Computed values

Within LDA, ordered In<sub>0.6</sub>Ga<sub>0.4</sub>P in Imm2 is found to have a theoretical bandgap of 0.7 eV.